At the r2SCAN level, Co2 Ge2 Yb1 (I4/mmm, No. 139) shows a Fermi-level DOS projected onto Yb 5d orbitals (per eV per Yb atom) of 0.31, a Fermi-level DOS projected onto Yb 4f orbitals (per eV per Yb atom) of 1.32, a Fermi-level DOS projected onto Co 3d orbitals (per eV per Co atom) of 0.50, a Fermi-level DOS projected onto Ge 4s orbitals (per eV per Ge atom) of 0.020 and a Fermi-level DOS projected onto Ge 4p orbitals (per eV per Ge atom) of 0.16.
According to r2SCAN+U, Ba1 Fe1 O4 Sr1 (Cmcm, No. 63) has a Fe–O nearest-neighbor distance of 1.91 Å, a Ba–O nearest-neighbor distance of 2.62 Å and a Sr–O nearest-neighbor distance of 2.64 Å.